Within r2SCAN, a neutral Ta vacancy in trigonal barium scandium tantalum oxide Ba3ScTa2O9 (space group P-3m1, no. 164) (periodic cell with 30 atoms) is found to have a mean outward shift of the defect site's first shell of neighbours of 0.187 Å and a largest shift of a host atom of 0.241 Å.

Within HSE06+D3(BJ), Sb on the Se site (next to 2 Hf and 1 Ti) in monoclinic ordered Hf0.75Ti0.25S1.25Se0.75 (space group Cm, no. 8) (substituted fraction x = 1/9) is found to have a calculated widest gap near the Fermi level of 0.422 eV and a calculated gap between filled and empty levels of 0.000 eV.

Within WC, a neutral Ge vacancy (site 4 of 5) in monoclinic ordered Sn0.375Ge0.625 (space group Cm, no. 8) (supercell of 32 atoms, under germanium-rich conditions) (remark: doubtful: it includes the strain energy of another functional's geometry) is found to have a defect formation energy of 1.25 eV.

monoclinic GeSi5 (space group P21/m, no. 11) was studied in PBEsol, where its volume equals 20.4 Å³/atom.

Within mBEEF, In substituting for Mg (site 2 of 3) in Mg7Sb (space group P-6m2) (1 in 42) (remark: doubtful: it includes the strain energy of another functional's geometry) is found to have a substitution energy of -0.28 eV.

A neutral Zr-on-Hf antisite in Hf2ZrTiO8 (space group C2/m) (36-atom cell) was studied in evGW0@r²SCAN, where its calculated widest gap near the Fermi level equals 4.517 eV and its calculated gap between filled and empty levels equals 4.517 eV.

A freestanding sheet of orthorhombic lead tin telluride PbSnTe2 (space group Amm2, no. 38) (3 layers thick) was studied in r²SCAN+rVV10, where its cleavage energy equals 0.49 J/m2.

Ru on the Bi site in hexagonal Bi2Si3O9 (space group P63/m, no. 176) (substituted fraction x = 1/4) was studied in vdW-DF-cx, where its calculated widest gap near the Fermi level equals 1.146 eV and its calculated gap between filled and empty levels equals 0.000 eV.

Neutral antisite Ti on the Sb sublattice in hexagonal Ti4SiC2Sb (space group P-6m2, no. 187) (32-atom cell, chemical potentials of the pure elements) was studied in HSE06 (remark: doubtful: it includes the strain energy of another functional's geometry), where its defect formation energy equals 0.19 eV.

an orthorhombic Ca-Au-In compound CaAuIn2(010) slab (space group Cmcm, no. 63) (10.8 Å thick layer) was studied in HSE06, where its work function equals 3.20 eV.

Within r2SCAN, a monoclinic gold indium gallium antimonide Au3InGaSb(001) slab (space group P21/m, no. 11) (8.1 Å thick layer) is found to have a mean distance to the nearest neighbour of 2.661 Å, a distance between the film's outermost nuclei of 6.270 Å and a shortest distance between two atoms of 2.607 Å.

Within HSE06, the (110) surface of Ra2Si (space group Fm-3m) (11.4 Å film) is found to have an electron affinity of 2.29 eV.